Ta₂Se (P4/nmm, no. 129) / GGA-PBEsol / ρλ product along [001]: 25.22 10⁻¹⁶ Ω m²
CoIn2 (I4/mcm) / GGA-PBEsol / ρλ product along [001]: 17.75 10⁻¹⁶ Ω m² / ν (Hill average): 0.159 / isotropic aggregate V_P: 3.632 km s⁻¹ / transverse sound velocity v_t of the polycrystalline aggregate: 2.314 km s⁻¹ / Debye characteristic temperature from elastic data: 287.6 K